Computed values

r2SCAN+rVV10 predicts that PrThSbTe [F4̄3m] (remark: 4f moments left out) has a largest atomic moment of 0.40 μB, a magnetisation of 0.00 T and a lead of parallel spins over the best other order of -23 meV per magnetic atom.
DFT (r2SCAN) predicts that the Li-Ti-Ga compound LiTi₅Ga₃ [P6₃/mcm] has a largest atomic moment of 0.49 μB, a magnetisation of 0.00 T, a size of the spin polarisation at Fermi level of 0.0 % and a lead of parallel spins over the best other order of -6 meV per magnetic atom.